First-principles data

According to LDA on r2SCAN+rVV10 geometries, a freestanding Hf0.5Zr0.5O2 membrane with (100) faces and 6 cation layers, derived from the polar oIII polymorph (Pca2_1) ([001] polar axis, Hf and Zr on alternating atomic planes, H2O adsorbed on both surfaces at 2 per 26 Å² each) (remark: not checked against measurements) has an excess energy over the bulk monoclinic (P21/c) polymorph and free H2O molecules at 0 K of -83.1 meV per cation.